First-principles data

| compound | symmetry | case | theory | volume [Å³/atom] |
|---|---|---|---|---|
| YScTa2Ir4Sb4 | Pm | 1 + 1 superlattice | PET-MAD-S 1.6 (machine-learned potential) | 21.0 |
| rock-salt InSe | Fm-3m, No. 225 | - | MACE-MPA-0 (machine-learned potential) | 26.5 |